compound	symmetry	system	functional	remark	result
RuAl	Pm-3m	free-standing 1.12 nm thick (111) film, 13 atomic layers, both faces Al-terminated, with 6.5 N atoms/nm² adsorbed in an ordered layer on the top face, 300 K, current along [10-1], by projection on atomic spheres	r2SCAN	the adsorbed layer is unstable against desorbing as molecules	ballistic conductance projected onto layer 9 from the top (Al), normalised to the total 0.4 %
amorphous In-Ga oxide (In:Ga = 2:1)	-	O atom (bonded to 2 In and 1 Ga; 2.92 Å from the defect) at an O vacancy holding one H (charge +1; as H on metal; the missing O was bonded to 2 In and 2 Ga; nearest metals Ga at 1.8 Å, Ga at 2.6 Å, In at 2.7 Å, Ga at 3.5 Å and Ga at 3.5 Å)	LAK on r2SCAN geometries	such values missed their lab check; a learned potential made the glass; includes a lasting rearrangement of the glass	¹⁷O C_Q 4.97 MHz
gaseous TaH2Cl	-	name: chlorodihydridotantalum	binary-encounter-Bethe (BEB) theory on G0W0 levels//ωB97X-D3(BJ)	not checked against measurements	electron collisional ionisation rate coefficient in a Maxwellian plasma with kT_e = 2 eV 5.4e-16 m³/s; electron collisional ionisation rate coefficient in a Maxwellian plasma with kT_e = 3 eV 3.6e-15 m³/s; electron collisional ionisation rate coefficient in a Maxwellian plasma with kT_e = 5 eV 1.9e-14 m³/s; electron collisional ionisation rate coefficient in a Maxwellian plasma with kT_e = 10 eV 8.6e-14 m³/s
gaseous CH3N(CH3)SiH2SiH2Cl	-	-	ωB97X-D3(BJ)	-	magnitude of the dipole moment 1.55 D